First-principles data

According to r²SCAN, a Ga atom (bonded to 5 O; 3.14 Å from the defect) at an O vacancy holding two H (charge +2; as one H on metal and a hydroxyl; the missing O was bonded to 3 In and 1 Zn; nearest metals In at 2.1 Å, In at 2.1 Å, In at 2.6 Å, Zn at 2.7 Å and Ga at 3.2 Å) in amorphous InGaZnO4 quenched at 3 K/ps (remark: not checked against measurements; a learned potential made the glass; without the cell's charged background, about 0.2 eV higher per unit of positive charge; with the core hole its sign may differ) has an initial-state Ga 1s binding energy relative to the average for gallium in the defect-free film of 0.13 eV and a defect-induced initial-state shift in the Ga 1s binding energy of the same atom of 0.15 eV.